DFT results

compound & space group & case & theory & formation enthalpy [eV atom⁻¹] & expt. \\
\hline
Pt9Ag17P & R3m, rhombohedral & no spin & r²SCAN & -0.06 & - \\
Ag3InGa2Te6 & I-4, tetragonal & - & HSE06+D3 & -0.30 & - \\
monoclinic lithium metavanadate & C2/c, monoclinic & - & r²SCAN & -2.53 & - \\
CaNi(SO4)2 & C2/m, monoclinic & - & r2SCAN+U & -1.99 & - \\
trititanium pentoxide & C2/m, monoclinic & - & r2SCAN+U & -3.19 & formation enthalpy = -2459.2 kJ/mol (A (low-temperature solid), 298 K) \\
KLiBi2S4 & Cmcm, orthorhombic & - & r2SCAN+rVV10 & -0.90 & - \\
Y5SbTe4 & I4/m, tetragonal & - & GGA-PBEsol & -1.37 & - \\
Sm3Pd7Ga4 & Immm & - & r²SCAN & -0.85 & - \\
double perovskite Sr2CoTeO6 & - & - & HSE & -2.06 & - \\
Zr7In3N2 & Cmmm, orthorhombic & - & r²SCAN & -0.88 & - \\
Heusler AgAuZn2 & - & - & r²SCAN & -0.15 & - \\
TiIrCu & P6_3/mmc, hexagonal & - & r²SCAN & -0.48 & - \\
V4Cr5 & I4/mmm, tetragonal & - & r²SCAN & 0.03 & - \\
RbAgIn & P2_1/m, monoclinic & - & r²SCAN & -0.12 & - \\
Ti2PtN & Cmcm, orthorhombic & - & GGA-PBEsol & -1.44 & - \\
NbGa15Bi8P8 & C2 & - & r2SCAN+rVV10 & -0.15 & - \\